Computed values

## RbNa$_2$CeBr$_6$ (space group R3)
r²SCAN+U results
formation energy per atom: -2.01 eV/atom

## Y$_3$Pd (space group Pnma)
r²SCAN results
formation energy per atom: -0.48 eV/atom

## SrGa$_2$Al (space group Pnma)
r²SCAN results
formation energy per atom: -0.48 eV/atom

## TaHSeS (space group R3m)
r²SCAN+rVV10 results
formation energy per atom: -0.94 eV/atom

## Zr$_2$PtGe (space group P2$_1$/m)
r²SCAN results
formation energy per atom: -1.01 eV/atom

## C15H15NO5 (space group P-1)
r²SCAN+rVV10 results
formation energy per atom: -0.32 eV/atom

## Na$_2$LaIrH$_8$ (space group P$\bar{3}$m1)
r²SCAN results
formation energy per atom: -0.49 eV/atom

## La$_2$RhZn (space group P2$_1$/m)
r²SCAN results
formation energy per atom: -0.57 eV/atom